{"formula": "InBAlN3", "sg": "P3m1", "xc": "BLYP", "effective mass of electrons [m_e]": 0.29}